Simulation summary

Calculations on Bi₂Ge₃O₉ (P6₃/m) with r²SCAN yield an elastic constant (C11) of 110 GPa, an elastic constant (C12) of 16.5 GPa, an elastic constant (C13) of 30.6 GPa, an elastic constant (C33) of 77.4 GPa and an elastic constant (C44) of 30.2 GPa.

Calculations on MgCr6Ge6 (Amm2) with r²SCAN yield an elastic constant (C44) of 66.2 GPa, an elastic constant (C55) of 84.8 GPa and an elastic constant (C66) of 75.2 GPa.

Calculations on MnFeS₃ (P2₁/m) with r²SCAN yield an elastic constant (C44) of 35.8 GPa, an elastic constant (C55) of 35.1 GPa, an elastic constant (C66) of 15.4 GPa, an elastic constant (C15) of 9.6 GPa, an elastic constant (C25) of -1.7 GPa and an elastic constant (C35) of 12.5 GPa.

With r²SCAN, we obtain for Er₂Sn₂O₇ pyrochlore an elastic constant (C11) of 351 GPa, an elastic constant (C12) of 113 GPa and an elastic constant (C44) of 98.2 GPa.